DFT results

| Formula | Symmetry | Functional | Result |
|---|---|---|---|
| Ba₃CuPu₂O₉ | #12 | r2SCAN | hole effective mass m_h* normal to the (001) plane 3.3 m_0; effective mass of holes in the b direction 7.3 m_0; m_h* along a 26 m_0 |
| KLiCa2Cl6 | R3 | r2SCAN+rVV10 | m_h* (ab plane) 7.2 m_0; hole mass parallel to the c-axis 7.4 m_0 |